Computed values

formula, symmetry, case, functional, result
Mo3Cu4Al4, Cm, "neutral Cu vacancy (site 1 of 4), 33-atom cell", HSE06, DOS within ~0.4 eV of E_F 0.358 states/eV per atom
CuSbSnS4, Imma, "Ti substituting for Sn, 1 in 4", r2SCAN+SOC, DOS within ~0.4 eV of E_F 0.233 states/eV per atom
La4InTe3, I4/mmm, "Zn substituting for In, 1 in 4", PBEsol, DOS within ~0.4 eV of E_F 0.568 states/eV per atom
perovskite SrFeO3, -, "point defect Fe_{Sr}⁰, 35-atom supercell", r2SCAN+rVV10, DOS within ~0.4 eV of E_F 0.227 states/eV per atom; DOS spin polarization near E_F -15.02 %; M_tot per cell 32.76 μ_B; largest single-site spin moment (m_max) 3.863 μ_B
Sr-Ca-Ag compound SrCaAg, "I4mm, #107", "point defect V_{Ca}⁰, 27-atom supercell", rMS-RPBEl, DOS within ~0.4 eV of E_F 0.850 states/eV per atom
Cr1 Mo1 N1 Pd1 W1, "Pmmm, #47", -, LDA, DOS within ~0.4 eV of E_F 0.977 states/eV per atom
yttrium hafnium zirconium nitride YHf2Zr3N6, "C2/m, #12", -, HISS, DOS within ~0.4 eV of E_F 0.249 states/eV per atom
NiCuIn3, P3m1, -, PBEsol, DOS within ~0.4 eV of E_F 0.263 states/eV per atom
barium gallium germanide BaGaGe, "P63/mmc, #194", -, HSE06, DOS within ~0.4 eV of E_F 0.382 states/eV per atom
La-Au-Ag compound LaAu4Ag2, "I4/mmm, #139", -, rev-vdW-DF2, DOS within ~0.4 eV of E_F 0.474 states/eV per atom
tungsten titanium molybdenum silicide W2TiMoSi4, "Pmm2, #25", "point defect Cr_{W} (site 3 of 4), substituted fraction x = 1/8", r2SCAN+SOC, DOS within ~0.4 eV of E_F 0.492 states/eV per atom
tantalum aluminum carbide Ta2AlC, "R3m, #160", "point defect H_{i}⁰, 28-atom supercell", r2SCAN, DOS within ~0.4 eV of E_F 0.296 states/eV per atom
tantalum silicide Ta5Si3, "Fmmm, #69", -, r2SCAN+rVV10, DOS within ~0.4 eV of E_F 0.333 states/eV per atom
indium telluride In3Te4, "R-3m, #166", "point defect Bi_{In} (site 1 of 2), substituted fraction x = 1/12", TM, DOS within ~0.4 eV of E_F 0.282 states/eV per atom
Ru-Rh-Al compound Ru4RhAl5, "P4/mmm, #123", "point defect Co_{Ru} (site 1 of 2), substituted fraction x = 1/16", r2SCAN, DOS within ~0.4 eV of E_F 0.594 states/eV per atom
erbium nickel carbide ErNiC2, "Amm2, #38", -, HSE06, DOS within ~0.4 eV of E_F 0.179 states/eV per atom; DOS spin polarization near E_F 3.30 %; largest single-site spin moment (m_max) 3.004 μ_B
C1 Ge3 Si2 Sn2, "Cmm2, #35", "point defect V_{Si}⁰ (next to 1 C), 32-atom supercell", PBEsol, DOS within ~0.4 eV of E_F 0.266 states/eV per atom
Rh-Co compound RhCo7, "P-6m2, #187", -, optB88-vdW, DOS within ~0.4 eV of E_F 1.183 states/eV per atom; DOS spin polarization near E_F -24.06 %; largest single-site spin moment (m_max) 1.673 μ_B
Nb-W-Co compound Nb2WCo9, "P4/mmm, #123", -, r2SCAN, DOS within ~0.4 eV of E_F 0.786 states/eV per atom
zirconium copper antimonide Zr5CuSb3, "P63/mcm, #193", -, OFR2, DOS within ~0.4 eV of E_F 0.593 states/eV per atom
L13 Pt3Cu, -, "point defect Cu_{Pt}⁰ (next to 4 Cu and 8 Pt), 32-atom supercell", HISS, DOS within ~0.4 eV of E_F 0.548 states/eV per atom
L12 FePd3, -, "point defect Al_{Fe}, 25% Al substitution", HSE06, DOS within ~0.4 eV of E_F 0.428 states/eV per atom; DOS spin polarization near E_F -35.15 %; M_tot per cell 13.89 μ_B; largest single-site spin moment (m_max) 3.846 μ_B
C2 Si1 Zr1, "Cm, #8", -, optPBE-vdW, DOS within ~0.4 eV of E_F 0.099 states/eV per atom
Ba-Au-Ag compound Ba2Au5Ag5, "Pmmm, #47", "point defect Cs_{Ba} (next to 12 Ag and 6 Au), substituted fraction x = 1/4", MS-PBEl, DOS within ~0.4 eV of E_F 0.356 states/eV per atom